r2SCAN run on Sc4AsTeSe3 (space group Cm) finished: formation energy = -1.70 eV/atom
LAK run on Ta3Nb4CN6 (space group P3m1, #156) (remark: doubtful: it includes the strain energy of another functional's geometry) finished: formation energy = -1.12 eV/atom
optB88-vdW run on ordered HfS0.5Se1.5 (space group Pmn21, #31), nanosheet, number of layers: 1 (remark: doubtful: it includes the strain energy of another functional's geometry) finished: formation energy = -1.45 eV/atom
PET-MAD-S 1.6+D3(BJ) (machine-learned potential) run on MgTe (space group P42/mnm, #136) finished: formation energy = -1.02 eV/atom [lab value: MgTe (wurtzite, P63mc): formation enthalpy -209.3 kJ/mol, or -1.085 eV/atom (298 K)]
PBEsol run on In4Al2P2SbAs3 (space group Pm, #6) finished: formation energy = -0.23 eV/atom
SevenNet-0 (machine-learned potential) run on Zr2TiGeO8 (space group Imm2, #44) finished: formation energy = -2.80 eV/atom
MS1 run on L11 AuCu (remark: doubtful: it includes the strain energy of another functional's geometry) finished: formation energy = -0.01 eV/atom [lab value: AuCu (phase not stated): formation enthalpy -4.46 kcal/mol (298.15 K)]
r2SCAN+rVV10 run on Hf5Ru4Co (space group P4/mmm, #123) finished: formation energy = -0.74 eV/atom
r2SCAN run on Ag4TeSe2S3 (space group C2/m, #12) finished: formation energy = -0.05 eV/atom
PET-MAD-S 1.6 (machine-learned potential) run on YHfP2 (space group R-3m, #166) finished: formation energy = -1.62 eV/atom
r2SCAN+SOC run on CuInTe2 (space group Pmn21, #31) (remark: doubtful: it includes the strain energy of another functional's geometry) finished: formation energy = -0.31 eV/atom [lab value: CuInTe2 (I-42d): formation enthalpy -107.1 kJ/mol]
r2SCAN+rVV10 run on TiMoS2Se2 (space group Pm, #6) finished: formation energy = -1.08 eV/atom
PBEsol run on Sc5SiSeS3 (space group Cm, #8) finished: formation energy = -1.72 eV/atom
r2SCAN run on Ti2Ni3Si4 (space group P-3m1, #164) finished: formation energy = -0.41 eV/atom
r2SCAN+SOC run on Y5Au4Al (space group P4/mmm, #123) (remark: doubtful: it includes the strain energy of another functional's geometry) finished: formation energy = -0.86 eV/atom
HSE06 run on La3CoAl3Sn2 (space group P-62m, #189) (remark: doubtful: it includes the strain energy of another functional's geometry) finished: formation energy = -0.59 eV/atom
PET-OMAD-S (machine-learned potential) run on CsMgTlTe2 (space group C2/m, #12) finished: formation energy = -0.76 eV/atom
HSE06 run on Ag3Au5Sn (space group Imm2, #44) finished: formation energy = -0.06 eV/atom
PBEsol run on Sr2AuN (space group R-3m, #166) finished: formation energy = -0.62 eV/atom
r2SCAN+D3(BJ)-ATM+SOC run on Cd2HgTe3 (space group Imm2, #44) (remark: doubtful: it includes the strain energy of another functional's geometry) finished: formation energy = -0.42 eV/atom
r2SCAN+SOC run on PtAg2 (space group P2/m, #10) (remark: doubtful: it includes the strain energy of another functional's geometry) finished: formation energy = -0.02 eV/atom
rVV10 run on La2SnI2 (space group P-3m1, #164) finished: formation energy = -1.41 eV/atom
HSE06 run on La2Rh3Ge (space group P63/mmc) (remark: doubtful: it includes the strain energy of another functional's geometry) finished: formation energy = -0.93 eV/atom
r2SCAN run on BaVAs2O8 (space group C2/m, #12) finished: formation energy = -2.10 eV/atom
PBEsol run on Mg2SnSiAs4 (space group I-4, #82) finished: formation energy = -0.28 eV/atom
HSE06 run on ScMo2AlIn3 (space group Fmm2, #42) finished: formation energy = -0.05 eV/atom
PBEsol run on K2MoCl4Br2 (space group C2/m, #12) finished: formation energy = -1.38 eV/atom
PBEsol run on Cr8Co (space group I4/mmm, #139) finished: formation energy = 0.07 eV/atom
PBEsol run on ScInGaAlAs4 (space group Pm, #6) finished: formation energy = -0.39 eV/atom
PET-OMAD-S (machine-learned potential) run on Ag3Al (space group R-3m, #166) finished: formation energy = -0.04 eV/atom
PET-OMat-S (machine-learned potential) run on CaNi3PdGa6 (space group Amm2, #38) finished: formation energy = -0.45 eV/atom
r2SCAN run on ordered Zr3Mo0.5W1.5 (space group Amm2, #38) finished: formation energy = 0.19 eV/atom